scalar-relativistic r2SCAN gives an isolated pair of neutral C and Rh atoms (lowest electronic state found) a highest occupied molecular orbital energy at a separation of 1 Å of -3.92 eV, a highest occupied molecular orbital energy at a separation of 1.1 Å of -4.13 eV, a highest occupied molecular orbital energy at a separation of 1.2 Å of -4.33 eV, a highest occupied molecular orbital energy at a separation of 1.3 Å of -4.52 eV and a highest occupied molecular orbital energy at a separation of 1.4 Å of -4.67 eV.
TASK on r2SCAN geometries predicts that InAs:Sn (F-43m, N_Sn = 2.8×10²⁰ cm⁻³, 1.56% of In sites) (neutral dopants in a periodic supercell, lattice constants fixed at the undoped r2SCAN+rVV10 values, without SOC) (remark: not checked against measurements) has a height of the Fermi level above the conduction band bottom for rigid-band doping of the pure crystal to the same free-electron density of 1.131 eV and a density of states at the Fermi energy for a rigid-band model of the pristine host with equal electron density of 1.2e+21 per eV per cm³.
RPBE//rev-vdW-DF2 predicts that cleavage of a bond to H in SiH3N(C(CH3)(NCH3))(CH3)* forming SiH2N(C(CH3)(NCH3))(CH3)* and H* on CsCl-type RuSi(110) terminated by a mixed Ru/Si layer (remark: not checked against measurements) has a reaction energy E_rxn, non-interacting separate adsorbates of -0.20 eV.
r2SCAN gives an O atom (bonded to 3 In and 1 Zn at 2.08 to 2.31 Å) in amorphous In-Ga-Zn-O (In:Ga:Zn = 3:1:1) (non-defective cell, melt-quench realization 4) (remark: such values missed their lab check; a learned potential made the glass) a ¹⁷O NMR quadrupolar coupling parameter C_Q of 2.69 MHz and a quadrupole asymmetry parameter η of 0.20.
B2GP-PLYP-D3(BJ)//ωB97X-D3(BJ) gives the gas-phase dissociative electron attachment e⁻ + ZrCp(OH)2 → Zr(OH)2 + Cp⁻ (remark: not checked against measurements; a ground state's spin is unsure) a thermodynamic threshold energy at 0 K of 2.91 eV.
r2SCAN with a full core hole gives an O atom (neighbours In at 2.01 Å (which has 4 O), In at 2.08 Å (6 O), In at 2.11 Å (5 O)) in amorphous In-Ga mixed oxide with a molar In-to-Ga ratio of 3:1 (quenched structure 2, no defects, broadening of 1 eV, energy axis shifted so the ZnO peak matches experiment) (remark: not checked against measurements; a learned potential made the glass) an O K-edge XANES peak height (absolute cross section, peak 1 of 5) of 1.00 Mb, an O K-edge absorption cross section at the 2nd of 5 peaks of 0.61 Mb, an O K-edge XANES peak cross-section (peak 3 of 5) of 0.54 Mb, an O K-edge XAS peak cross-section (peak 4 of 5) of 0.49 Mb and an O K-edge XAS peak cross-section (peak 5 of 5) of 0.44 Mb.
r2SCAN+rVV10//rev-vdW-DF2 gives the surface reaction CH3CH* + O* ⟶ CH3C* + OH* on the Co(0001) slab (remark: not checked against measurements) a reaction energy E_rxn, non-interacting separate adsorbates of -0.36 eV.
PBEsol predicts that the band of the Si-N stretch of NH2 bonded to Si (mixed with the motion of the slab's own bonds; 2 modes per cell) at the reacting site before the step N-H* + HfCp(NMe2)3 → N-Hf(C5H5)(NMe2)2* + HNMe2 on β-phase Si3N4 (0001) surface with areal densities of 6.0 NH2/nm² and 6.0 NH/nm² (1.5 nm² supercell) (remark: such values missed their lab check in r2SCAN+rVV10) has an intensity-weighted ⟨ν̃_harm⟩ of 827 cm⁻¹.
B2GP-PLYP-D3(BJ)//ωB97X-D3(BJ) gives the gas-phase dissociative electron attachment e⁻ + SnCl2(NEtMe) → SnCl(NEtMe)⁻ + Cl (remark: not checked against measurements) a thermodynamic threshold energy at 0 K of 1.33 eV.
r2SCAN+rVV10//rev-vdW-DF2 predicts that scission of surface-bound MoO2(C2H4)F into surface-bound MoO2F and C2H4 on Mo(110) (remark: the same calculation in rev-vdW-DF2 missed its lab check) has an activation barrier relative to the adsorbed reactant of 0.57 eV.
RPBE//rev-vdW-DF2 gives CH2OH* → CHOH* + H* on the Mo/N-terminated β-Mo2N(001) surface (remark: not checked against measurements; the program warned about an electronic state) a reaction energy E_rxn, non-interacting separate adsorbates of 0.31 eV.
r2SCAN gives a Ga atom (bonded to 4 O; 2.40 Å from the defect) at interstitial H (charge +1; as a hydroxyl; nearest metals Ga at 2.4 Å, In at 2.5 Å, Ga at 2.7 Å, Ga at 2.8 Å and In at 3.2 Å) in amorphous In-Ga-Zn oxide (In:Ga:Zn = 2:2:1) (remark: such values missed their lab check; a learned potential made the glass) a gallium-71 quadrupolar coupling C_Q of -20.5 MHz and a quadrupole asymmetry parameter η of 0.56.